r²SCAN+rVV10 gives (ZrO₂)₀.₈₈₉(Y₂O₃)₀.₀₇₂(Al₂O₃)₀.₀₃₉ glass (remark: a learned potential made the glass) a density (d) of 5.340 g cm⁻³, a tensile modulus of 131 GPa, an average cation coordination of 6.38, an average bond length of 2.144 angstrom and a formation energy relative to the pure elements of -3.66 eV per atom.
r²SCAN+rVV10 gives amorphous Ge49In19Te32 (remark: a learned potential made the glass) a density (d) of 5.719 g cm⁻³, a tensile modulus of 45.5 GPa, an average atomic coordination of 3.57, an average bond length of 2.700 angstrom and a formation energy relative to the pure elements of -0.0196 eV per atom.
r²SCAN+rVV10 gives Zr₀.₄₇Al₀.₃₁Hf₀.₁₁Y₀.₁₁O₀.₈₀₄N₀.₆₅₈ glass (remark: a learned potential made the glass) a density (d) of 5.495 g cm⁻³, a tensile modulus of 162 GPa, an average cation coordination of 5.43, an average bond length of 2.105 angstrom and a formation energy relative to the pure elements of -2.62 eV per atom.
r²SCAN+rVV10 gives In₆Ge₂₃Sb₂₂Se₄₉ glass (remark: a learned potential made the glass) a density (d) of 5.200 g cm⁻³, a tensile modulus of 28.7 GPa, an average atomic coordination of 3.00, an average bond length of 2.606 angstrom and a formation energy relative to the pure elements of -0.177 eV per atom.